Calculated properties

epsilon-Ag3Sn in Pmmn by DFT-r2SCAN -> shear modulus μ 27 GPa, E 74 GPa [measured: Young's modulus = 78.9 GPa (nanoindentation)]
RbCaAs in P4/nmm, no. 129 by DFT-r2SCAN -> shear modulus μ 12 GPa, E 30 GPa
AgHg2BS4 in Pmn2_1, no. 31 by r2SCAN+rVV10 -> shear modulus μ 20 GPa, E 56 GPa
TaTeS in P-3m1, no. 164 by r2SCAN+D4 -> shear modulus μ 22 GPa, E 56 GPa